Simulation summary

PBE0@PBE predicts that WMo₃S₆Se₂ (Pm) (+1% uniaxial strain parallel to [010]) has a computed smallest direct gap of 2.579 eV. DFT (PBEsol) predicts that CaZnZr₂O₆ (P4/mmm) has a crystallographic density Dx of 4.671 g/cm3, a mean nearest-neighbour (NN) spacing of 2.207 angstrom, an a of 4.085 angstrom, a c of 8.180 angstrom and a ⟨d⟩ from the Zr site to its 6 NNs of 2.044 angstrom.